Simulation summary

Compound  Symmetry  Method  Independent-particle birefringence Δn in the long-wavelength limit  Zero-frequency IPA refractive index n(0)
Ba3Ti3O6(BO3)2  P-62m  r²SCAN with independent particles and HSE06's gap, at long wavelengths  0.130  2.05
Sr2SiP4  I-42d  r²SCAN+rVV10 with independent particles and HSE06's gap, at long wavelengths  0.214  2.96
WSi2P4  P63/mmc  r²SCAN+rVV10 with independent particles and HSE06's gap, at long wavelengths  0.464  3.59
InSb2Se4Cl  C2/m  r²SCAN+rVV10 with independent particles and HSE06's gap, at long wavelengths  0.352  3.31
AlPSe4  I222  r²SCAN+rVV10 with independent particles and HSE06's gap, at long wavelengths  0.218  2.32
RaHgTeS  P63mc  r²SCAN with independent particles and vdW-DF-cx's gap, at long wavelengths  0.619  3.14
CsP5  Imm2  r²SCAN with independent particles and HSE06's gap, at long wavelengths  0.549  2.21
MgSn2Br4Cl2  C2/m  r²SCAN+rVV10 with independent particles and G0W0's gap, at long wavelengths  0.117  2.02
Rb3Ga5Al4  I-4m2  r²SCAN with independent particles and r²SCAN's gap, at long wavelengths  0.049  4.69
gallium monoxide (GaO)  P63/mmc  r²SCAN+rVV10 with independent particles and HSE06's gap, at long wavelengths  0.015  2.19
K2S  Pnma  r²SCAN+rVV10 with independent particles and HSE06's gap, at long wavelengths  0.017  1.83
Sb12B2O21  P1  r²SCAN with independent particles and HSE06's gap, at long wavelengths  0.132  2.05
K22Si10O21  P1  r²SCAN with independent particles and HSE06's gap, at long wavelengths  0.047  1.83
NaTaN2  R-3m  r²SCAN+rVV10 with independent particles and HSE06's gap, at long wavelengths  0.591  2.72
ordered SnSe0.5S0.5  Pmn21  r²SCAN+rVV10 with independent particles and HSE06's gap, at long wavelengths  0.195  3.68
Ba3Si2O4Te3  R3m  r²SCAN with independent particles and G0W0's gap, at long wavelengths  0.081  2.07